1. Li$_2$MgHfNb$_2$W$_3$O$_{18}$ [No. 143]: DFT (r2SCAN) hydrostatic piezoelectric coefficient d$_h$ 8.1 pC/N, minimum principal converse piezoelectric coefficient d with the field along the polar axis 0.0 pC/N, largest shear component of the piezoelectric tensor d$_{ij}$ 110.0 pC/N, maximum thickness-shear electromechanical coupling coefficient k² 58.2 %
2. ScAl$_3$N$_4$ (scandium aluminum nitride) [No. 31]: DFT (r2SCAN) hydrostatic piezoelectric coefficient d$_h$ 2.5 pC/N, minimum principal converse piezoelectric coefficient d with the field along the polar axis -4.8 pC/N, largest shear component of the piezoelectric tensor d$_{ij}$ 13.5 pC/N, maximum thickness-shear electromechanical coupling coefficient k² 13.8 %
3. chalcopyrite MgSiN$_2$: DFT (r2SCAN) hydrostatic piezoelectric coefficient d$_h$ 0.0 pC/N, largest shear component of the piezoelectric tensor d$_{ij}$ 10.2 pC/N, maximum thickness-shear electromechanical coupling coefficient k² 6.2 %, figure of merit for sensing in a substrate-clamped film 14.1 GV/m
4. AlScLi2S4 [C2, #5]: DFT (r2SCAN) hydrostatic piezoelectric coefficient d$_h$ 20.3 pC/N, minimum principal converse piezoelectric coefficient d with the field along the polar axis -13.4 pC/N, largest shear component of the piezoelectric tensor d$_{ij}$ 38.6 pC/N, maximum thickness-shear electromechanical coupling coefficient k² 18.1 %
5. Sr$_2$Nb$_2$O$_7$ (strontium niobium oxide) [No. 46]: DFT (r2SCAN) hydrostatic piezoelectric coefficient d$_h$ 8.2 pC/N, minimum principal converse piezoelectric coefficient d with the field along the polar axis -13.6 pC/N, largest shear component of the piezoelectric tensor d$_{ij}$ 55.0 pC/N, maximum thickness-shear electromechanical coupling coefficient k² 22.0 %
6. Al$_2$Ti$_3$Si$_2$O$_{13}$ [No. 157]: DFT (r2SCAN) hydrostatic piezoelectric coefficient d$_h$ 2.0 pC/N, minimum principal converse piezoelectric coefficient d with the field along the polar axis 0.2 pC/N, largest shear component of the piezoelectric tensor d$_{ij}$ 11.8 pC/N, maximum thickness-shear electromechanical coupling coefficient k² 4.3 %
7. rhombohedral BiAlO3 [R3c]: DFT (r2SCAN) hydrostatic piezoelectric coefficient d$_h$ 26.8 pC/N, minimum principal converse piezoelectric coefficient d with the field along the polar axis 4.6 pC/N, largest shear component of the piezoelectric tensor d$_{ij}$ 138.7 pC/N, maximum thickness-shear electromechanical coupling coefficient k² 48.6 %, figure of merit for sensing in a substrate-clamped film 7.1 GV/m
8. LiVO3 [R3c]: DFT (r2SCAN) hydrostatic piezoelectric coefficient d$_h$ 8.9 pC/N, minimum principal converse piezoelectric coefficient d with the field along the polar axis 0.2 pC/N, largest shear component of the piezoelectric tensor d$_{ij}$ 189.9 pC/N, maximum thickness-shear electromechanical coupling coefficient k² 72.0 %, figure of merit for sensing in a substrate-clamped film 12.6 GV/m